First-principles data

P-3m1 MgCl2(0001) on I41/amd YVO4(100); r2SCAN+rVV10; separation work 0.251 J m-2; shortest nearest-neighbor distance across the interface 3.01 Å; interface dipole Δ -0.165 eV
Ta2Cr3Ge in P63/mmc; r2SCAN meta-GGA; calculated bandgap 0.00 eV
Zr3In5Te2 in I4/mmm; r2SCAN meta-GGA; net magnetic moment μ 0.00 μB per atom
monolayer PtSTe stacked on monolayer MoSSe; r2SCAN+rVV10 with HSE06 band edges; CBM of the top layer relative to the bottom layer -0.132 eV
BiOF (001) with a GaP (110) overlayer; r2SCAN+rVV10 with HSE06 band edges; VBM of the film relative to the substrate 3.11 eV; CBM of the film relative to the substrate 1.12 eV
Sn2Nb2O7 in C2/m; r2SCAN meta-GGA; density ρ 5.66 g/cm3; decomposition energy ΔE_d (compound minus competing phases) 100 meV atom⁻¹; cohesive energy 5.84 eV atom⁻¹
Pd (100) on hexagonal NbN (10-12), coincidence cell 2; r2SCAN+rVV10; separation work 4.60 J m-2; shortest nearest-neighbor distance across the interface 2.51 Å; work function of the film minus that of the substrate 1.12 eV
ScNbGaC in P-6m2; r2SCAN meta-GGA; mean atomic volume 15.4 Å³/atom
Hf3In in Pm-3m; r2SCAN meta-GGA; mean atomic volume 21.5 Å³/atom
ScB12 (100)/SrO (100) contact; r2SCAN+rVV10 with HSE06 band edges (remark: this method failed a lab check: a barrier's change between two metals on one substrate); electron barrier height 0.676 eV; hole barrier height 4.10 eV
Al5C3N (0001) on trigonal GeO2 (10-10); r2SCAN+rVV10; shortest nearest-neighbor distance across the interface 1.76 Å
GaS on GaSe; r2SCAN+rVV10; E_b 12.3 meV/Å^2; van der Waals gap 3.53 Å; interface dipole Δ -0.0291 eV
Cu (111) on CdBr2 (0001) [4H polytype]; r2SCAN+rVV10 (remark: this method failed a lab check: work of separation); separation work 0.386 J m-2
Si (100) with a LiOH (001) overlayer; r2SCAN+rVV10 with HSE06 band edges; VBM of the film relative to the substrate -1.41 eV; CBM of the film relative to the substrate 3.66 eV
Nb3N2 in Pbcn; r2SCAN+rVV10; mean atomic volume 12.3 Å³/atom
Lu2Hf4Ga3N3 in Cmcm, partner: Cu(111); r2SCAN+rVV10; work of adhesion to Cu(111) (r2SCAN+rVV10) 4.05 J m-2; W_ad/W_coh with Cu(111) (r²SCAN+rVV10) 1.09
Fm-3m LiF(100) on F-43m ZnTe(110), fit 2; r2SCAN+rVV10; separation work 0.160 J m-2; shortest nearest-neighbor distance across the interface 3.22 Å; interface dipole Δ -0.219 eV
TaN (10-11) (P-62m)/ZnSiN2 (010) contact; r2SCAN+rVV10 with HSE06 band edges (remark: this method failed a lab check: a barrier's change between two metals on one substrate); electron barrier height 1.61 eV; hole barrier height 3.27 eV
CaS (100) on BaO (100); r2SCAN+rVV10; separation work 0.927 J m-2; shortest nearest-neighbor distance across the interface 2.65 Å; interface dipole Δ 2.31 eV
Pd3S (001)/MgB7 (011) contact; r2SCAN+rVV10 with HSE06 band edges (remark: this method failed a lab check: a barrier's change between two metals on one substrate); electron barrier height 1.26 eV; hole barrier height 0.894 eV
ZrC (100) on rhombohedral GeTe (11-20); r2SCAN+rVV10 (remark: this method failed a lab check: work of separation); separation work 1.23 J m-2
Zr2OsZn in Fm-3m; r2SCAN meta-GGA; bulk modulus B_0 161 GPa
Pt (111) on AlF3 (0001); r2SCAN+rVV10 (remark: this method failed a lab check: work of separation); separation work 0.470 J m-2
monolayer In2Se3-oct stacked on monolayer BiOI; r2SCAN+rVV10 with HSE06 band edges (remark: this method failed a lab check: barrier for holes); VBM of the bottom layer relative to the top layer 0.0693 eV
Ta8Ge in I4/mmm; r2SCAN meta-GGA; formation energy from the elements -0.07 eV atom⁻¹
Mg2NiO4 in Cmmm; r2SCAN meta-GGA; net magnetic moment μ 0.00 μB per atom
WNiP in P-62m; r2SCAN meta-GGA; shear modulus μ 92 GPa; elastic modulus (E) 248 GPa
Pnma YF3(010) on Fm-3m ZrO2(110); r2SCAN+rVV10; separation work 1.19 J m-2; shortest nearest-neighbor distance across the interface 2.05 Å; interface dipole Δ 0.888 eV
Hf3N2 in Immm, partner: GaN(10-10); r2SCAN+rVV10 with HSE06's edges; Φ_Bn at the GaN(10−10) interface (r2SCAN+rVV10, HSE06 band edges) 1.06 eV; Φ_Bp at the GaN(10−10) interface (r2SCAN+rVV10, HSE06 band edges) 2.19 eV
Pt3Pd/a-ZrO2 stack; r2SCAN meta-GGA (remark: a learned potential made the glass; this method failed a lab check: effective work function on HfO₂); EWF 5.09 eV
ScSb (100) on Nb3Te4 (10-10); r2SCAN+rVV10; shortest nearest-neighbor distance across the interface 2.72 Å
Ta3N in C2221; r2SCAN meta-GGA; formation energy from the elements -0.75 eV atom⁻¹